A neutral As interstitial in In2NAs (P1) (24-atom cell, from the pure elements) was studied in r2SCAN (remark: doubtful), where its ΔEf equals 2.51 eV. The (100) surface of GdTiO3 (Pnma) (5.6 Å film) was studied in r2SCAN (remark: doubtful), where its ionization potential equals 3.33 eV. A neutral interstitial Li atom (Liᵢ) in SrHfP₂ (R3m, rhombohedral) (supercell size: 28 atoms, reference: pure elements) was studied in r2SCAN, where its ΔEf equals -0.44 eV. Within vdW-DF2, a (100)-oriented surface of Nb₃W₄Mo₄ (C2/m, monoclinic) (t_film = 14.3 Å) is found to have a work function of 4.62 eV. A (001)-oriented surface of Ir₅Rh₄ (I4/mmm, tetragonal) (t_film = 7.6 Å) was studied in r2SCAN+SOC, where its work function equals 5.40 eV. A (112̄0)-oriented surface of SrPbSe₂ (R3̄m, rhombohedral) (t_film = 6.5 Å) was studied in LDA, where its CBM depth below vacuum equals 3.57 eV. A (110)-oriented surface of TaNb₂W₃ (P4/mmm, tetragonal) (t_film = 4.5 Å) was studied in PBEsol, where its surface energy per unit area equals 3.05 J m⁻². Within MS0, ThSi2-type yttrium disilicide (I4₁/amd, tetragonal) is found to have an average DOS within approximately ±0.4 eV of the Fermi level of 0.420 states/eV per atom. Within PBEsol+SOC, a (100)-oriented surface of Mn₃Ni (I4/mmm, tetragonal) (t_film = 3.5 Å) is found to have a max. atomic spin moment ms of 3.786 μB and a largest absolute orbital contribution to an atom's magnetic moment of 0.041 μB. Within r2SCAN, a (001)-oriented surface of SrCaAg (C2/m, monoclinic) (t_film = 21.7 Å) is found to have an average DOS within approximately ±0.2 eV of the Fermi level of 0.778 states/eV per atom. A neutral vacant F site (Va_F) (site 1 of 3) in a sheet of MgSb₂F₈ (periodic cell with 33 atoms) was studied in r2SCAN, where its height difference Δz between the highest and lowest atoms equals 3.052 Å, its mean outward relaxation of the nearest neighbours around the defect equals -0.007 Å and its maximum host-atom displacement Δr_max equals 0.266 Å. Within PBEsol, a (100)-oriented surface of MgHgZnS₃ (Imm2, orthorhombic) (t_film = 7.9 Å) is found to have a CBM depth below vacuum of 4.28 eV. Na on the Ca site (Na_Ca) in a sheet of CaS₂O₆ (1 out of 4) was studied in LDA, where its calculated width of the largest electronic gap close to EF equals 5.696 eV and its calculated HOMO-LUMO gap equals 0.000 eV. Within r2SCAN, neutral Fe on the Ag site (Fe_Ag) in FePd₉Ag₂ (P4/mmm, tetragonal) (periodic cell with 24 atoms) is found to have a mean outward relaxation of the nearest neighbours around the defect of -0.042 Å and a maximum host-atom displacement Δr_max of 0.068 Å. Within LDA, a (100)-oriented surface of Ta₄MoVC₆ (C2/m, monoclinic) (t_film = 9.3 Å) is found to have a work function of 4.13 eV. CsTlO2 (C2/m) was studied in rMS-RPBEl, where its me* equals 0.31 mₑ. Within r2SCAN+D4, Bi₂Sb₃GaTe₉ (Cm, monoclinic) is found to have a mean atomic volume of 33.2 Å³/atom. Within DD-r2SCANH, W on the Al site (W_Al) in CaTi2O4-type magnesium aluminate (1 out of 12) is found to have a calculated HOMO-LUMO gap of 4.871 eV, a net spin magnetic moment per cell of 3 μB and a max. atomic spin moment ms of 1.660 μB. Within HSE06, a (100)-oriented surface of Au₂Cu₂SnSb (I4mm, tetragonal) (t_film = 4.2 Å) (remark: doubtful) is found to have a work function of 4.11 eV. CsPSSe₂ (Immm, orthorhombic) was studied in PBEsol, where its mean atomic volume equals 31.8 Å³/atom. Ta5Ti6NbAl12 (I4/mmm) was studied in BEEF-vdW (remark: doubtful: it includes the strain energy of another functional's geometry), where its heat of formation equals -0.33 eV/atom. Al4GaN3As2 (P1) was studied in PBEsol, where its mean atomic volume equals 14.5 Å³/atom. Within r2SCAN+rVV10, Ni substituting for Pd in PbPdO2 (Imma) (1 in 8) is found to have an average DOS within approximately ±0.4 eV of the Fermi level of 0.076 states/eV per atom. A (100)-oriented surface of Hf₅CN₄ (C2/m, monoclinic) (t_film = 4.6 Å) was studied in HSEsol (remark: doubtful), where its average DOS within approximately ±0.2 eV of the Fermi level equals 0.202 states/eV per atom. CaMg₅Cu₂ (Immm, orthorhombic) was studied in HSE12s, where its calculated electronic band gap equals 0.00 eV. A (110)-oriented surface of V₃PtN (C2/m, monoclinic) (t_film = 10.6 Å) was studied in HSE06, where its calculated electronic band gap equals 0.00 eV. Within HSE06, CoI3 (R-3) (remark: doubtful: it includes the strain energy of another functional's geometry) is found to have a heat of formation of -0.35 eV/atom. Within PBEsol, C substituting for B in VW2B2 (P4/mbm) (1 in 12) is found to have a substitution energy of 1.94 eV. Within HSE06+D3(BJ), a neutral vacant S site (Va_S) in ordered GaSe₀.₅S₀.₅ (R3̄m, rhombohedral) (periodic cell with 32 atoms) is found to have a calculated width of the largest electronic gap close to EF of 0.881 eV and a calculated HOMO-LUMO gap of 0.881 eV. Within LDA, the (001) surface of Pd4Ag5 (I4/mmm) (6.0 Å film) (remark: doubtful: it includes the strain energy of another functional's geometry) is found to have a surface energy per unit area of 1.78 J m⁻². Within PBEsol, a neutral vacant Ta site (Va_Ta) in TaCoAl₅ (P4/mmm, tetragonal) (supercell size: 28 atoms, reference: pure elements) is found to have a ΔEf of 0.13 eV. Within PBEsol+SOC, rock-salt scandium monoselenide (Fm3̄m, cubic) is found to have an average DOS within approximately ±0.4 eV of the Fermi level of 0.640 states/eV per atom.